DFT results

| Compound | Symmetry | Case | Functional | Remark | Result | experimental value |
|---|---|---|---|---|---|---|
| monoclinic GeO4Pd | C2/m, no. 12 | palladium vacancy, in equilibrium with the phases into which the crystal would decompose | r²SCAN+rVV10 with HSE06 band edges | - | formation energy (charge +2, Fermi level at VBM) 3.43 eV; formation energy (charge +1, Fermi level at VBM) 3.75 eV; formation energy (charge 0, Fermi level at VBM) 4.95 eV; formation energy (charge -1, Fermi level at VBM) 6.87 eV; formation energy (charge -2, Fermi level at VBM) 9.16 eV; formation energy (charge -3, Fermi level at VBM) 12.38 eV | - |
| full-Heusler AlFe2Nb (110) surface | Fm-3m, no. 225 | AlFe2Nb termination above AlFe2Nb, from the bulk band edges | r2SCAN | - | EA 4.02 eV | - |
| 6H-CSi (11-20) surface | P6_3mc, no. 186 | CSi termination above CSi | r2SCAN | - | E_surf 3.09 J m-2 | CSi (phase not stated): mean surface energy 2.8 J/m² (ceramic) |
| K2GeF6 | P-3m1 | Ga on Ge's site, in the growth that favours it most | r²SCAN with HSE06 band edges | further charges may be stable | formation energy (charge 0, Fermi level at VBM) 0.33 eV; formation energy (charge -1, Fermi level at VBM) 3.79 eV | - |